DFT results

formula  symmetry  system  functional  remark  result  measured
HfTi2Se(110)  #63  9.9 Å thick film  HISS  -  calculated band gap Eg 0.00 eV  -
B4P3As  #121  -  PBEsol+D3(BJ)  -  reciprocal of the direction-averaged inverse hole effective mass 0.276 m_0  -
Mg2Nb2O7(110)  #12  15.5 Å thick film  hybrid DFT (HSE06)  -  calculated direct band gap 4.735 eV  -
NaCa3Bi2H  Immm  (010) surface, 9.4 Å film  DFT (LDA)  -  calculated direct band gap 0.785 eV  -
Ti2VSi2Ge(010)  #65  10.7 Å thick film  DFT (r2SCAN)  -  mean nearest-neighbour (NN) spacing 2.558 Å; height difference between the highest and lowest nuclei in the film 8.995 Å; shortest interatomic distance d_min 2.503 Å  -
Au8In  #12  -  PET-MAD-S 1.6 (machine-learned potential)  without LO-TO splitting  top zone-centre optical mode 120 cm^-1  -
Rb2ScInCl6  R-3  neutral Cl interstitial, 30-atom cell  DFT-PBEsol  -  net spin magnetization integrated over the cell 1 Bohr magnetons; largest local magnetic moment (spin contribution) 0.276 Bohr magnetons  -
rutile magnesium fluoride(110)  #136  13.1 Å thick film  DFT (LDA)  -  calculated direct band gap 5.872 eV  bulk MgF2 (P42/mnm): optical gap = 11.8 eV (single crystal, approximate one-photon absorption edge)
Ga2SeS  #10  two-dimensional (2D) nanosheet, thickness of 2 layers  DFT (LDA)  -  electron affinity 4.31 eV  -
TlCdBr3(010)  #62  6.1 Å thick film  PET-OMAD-S (machine-learned potential)  -  specific surface energy 0.19 J m-2  -
La3Pt2Cu2Ge4  #71  neutral La vacancy (14-fold site), supercell of 33 atoms  DFT (r2SCAN)  -  mean outward NN displacement Δr around the defect -0.012 Å; greatest distance moved by any host atom 0.081 Å  -
MgAg2Cu  -  (100) film, about 10 Å thick ({110} on the underlying tetragonal axes), with Au for the outermost Ag  hybrid DFT (HSE06)  -  average DOS within approximately ±0.2 eV of the Fermi level 0.286 states/eV per atom  -